At the r2SCAN+DMFT at 600 K with a fixed double counting level, trigonal NaSc2Ti2VN6 (No. 164) (double counting: fixed, bands: r2scan, kelvin: 600) shows a share of the density of states projected onto magnetic ions at the poorer gap edge in dynamical mean-field theory (0 if there is no gap or a wide band sets it) of 0.00 %.
According to r2SCAN+rVV10, rhombohedral GaMoSbSe5 (No. 160) has a magnetization M of 0.00 μB per atom.